Computed values

crystal; space group; functional; result
CoCrF5; Immm; r²SCAN+U; "Vzz(Co) 9.93 ×10²¹ V/m²; ηQ(Co) 0.37; Co quadrupolar coupling magnitude 101 MHz; highest pure quadrupole resonance frequency of cobalt 21.3 MHz; Vzz(Cr) 0.63 ×10²¹ V/m²; ηQ(Cr) 0.82"
Ti3Ni2Rh2; C2/m; DFT (r2SCAN); "Vzz(Ni) -1.26 ×10²¹ V/m²; ηQ(Ni) 0.82; Ni quadrupolar coupling magnitude 4.94 MHz; highest pure quadrupole resonance frequency of nickel 2.74 MHz; Vzz(Rh) -8.40 ×10²¹ V/m²; ηQ(Rh) 0.47"
BaLaCr2O8; C2; r²SCAN+U; "Vzz(Ba) -12.7 ×10²¹ V/m²; ηQ(Ba) 0.19; Ba quadrupolar coupling magnitude 72.2 MHz; highest pure quadrupole resonance frequency of barium 36.3 MHz; Vzz(La) -22.6 ×10²¹ V/m²; ηQ(La) 0.02"
Y13In2; P-1; DFT (r2SCAN); "Vzz(In) -4.50 ×10²¹ V/m²; ηQ(In) 0.51; In quadrupolar coupling magnitude 83.9 MHz; highest pure quadrupole resonance frequency of indium 13.7 MHz"
CsRbPdBr4; Pmmm; r²SCAN+rVV10; "Vzz(Cs) 3.47 ×10²¹ V/m²; ηQ(Cs) 0.01; Cs quadrupolar coupling magnitude 0.287 MHz; highest pure quadrupole resonance frequency of cesium 0.062 MHz; Vzz(Rb) -1.83 ×10²¹ V/m²; ηQ(Rb) 0.78"
W2MoMn5B2; P4/mbm; DFT (r2SCAN); "Vzz(B) -0.65 ×10²¹ V/m²; ηQ(B) 0.25; B quadrupolar coupling magnitude 0.640 MHz; highest pure quadrupole resonance frequency of boron 0.323 MHz"
Zn(O2)F2; P2/c; r²SCAN+rVV10; "Vzz(Zn) 3.75 ×10²¹ V/m²; ηQ(Zn) 0.02; Zn quadrupolar coupling magnitude 11.1 MHz; highest pure quadrupole resonance frequency of zinc 3.32 MHz; Vzz(O) 14.3 ×10²¹ V/m²; ηQ(O) 0.01"
C16H2Br2F10N4; P-1; r²SCAN+rVV10; "Vzz(H) 2.83 ×10²¹ V/m²; ηQ(H) 0.06; H quadrupolar coupling magnitude 0.196 MHz; highest pure quadrupole resonance frequency of hydrogen 0.150 MHz; Vzz(Br) 79.7 ×10²¹ V/m²; ηQ(Br) 0.22"
Ac2FeCrO6; P4/mmm; r²SCAN+U; "Vzz(Fe) -1.57 ×10²¹ V/m²; ηQ(Fe) 0.02; Vzz(Cr) 0.95 ×10²¹ V/m²; ηQ(Cr) 0.01; Cr quadrupolar coupling magnitude 3.44 MHz; highest pure quadrupole resonance frequency of chromium 1.72 MHz"
K2Sc2SnO6; C2/m; DFT (r2SCAN); "Vzz(K) -4.69 ×10²¹ V/m²; ηQ(K) 0.04; K quadrupolar coupling magnitude 6.84 MHz; highest pure quadrupole resonance frequency of potassium 3.42 MHz; Vzz(Sc) 3.55 ×10²¹ V/m²; ηQ(Sc) 0.12"
BaNiPdGe2; I-4m2; DFT (r2SCAN); "Vzz(Ba) -7.89 ×10²¹ V/m²; ηQ(Ba) 0.00; Ba quadrupolar coupling magnitude 45.0 MHz; highest pure quadrupole resonance frequency of barium 22.5 MHz; Vzz(Pd) 4.84 ×10²¹ V/m²; ηQ(Pd) 0.00"
YPdIn5; P4/mmm; DFT (r2SCAN); "Vzz(Y) -0.98 ×10²¹ V/m²; ηQ(Y) 0.00; Vzz(Pd) -0.53 ×10²¹ V/m²; ηQ(Pd) 0.00; Pd quadrupolar coupling magnitude 8.52 MHz; highest pure quadrupole resonance frequency of palladium 2.56 MHz"
ScHf; P-6m2; DFT (r2SCAN); "Vzz(Sc) 0.15 ×10²¹ V/m²; ηQ(Sc) 0.00; Sc quadrupolar coupling magnitude 0.799 MHz; highest pure quadrupole resonance frequency of scandium 0.171 MHz; Vzz(Hf) 20.4 ×10²¹ V/m²; ηQ(Hf) 0.00"
La2NiSnN; P21/m; DFT (r2SCAN); "Vzz(Ni) -6.94 ×10²¹ V/m²; ηQ(Ni) 0.25; Ni quadrupolar coupling magnitude 27.2 MHz; highest pure quadrupole resonance frequency of nickel 13.7 MHz; Vzz(Sn) 14.3 ×10²¹ V/m²; ηQ(Sn) 0.56"
FeMo6Se8; P1; DFT (r2SCAN); "Vzz(Fe) -4.85 ×10²¹ V/m²; ηQ(Fe) 0.46"
Sm3CoGaS7; P63; DFT (r2SCAN); "Vzz(Co) -9.81 ×10²¹ V/m²; ηQ(Co) 0.33; Co quadrupolar coupling magnitude 99.6 MHz; highest pure quadrupole resonance frequency of cobalt 21.1 MHz; Vzz(Ga) -0.27 ×10²¹ V/m²; ηQ(Ga) 0.22"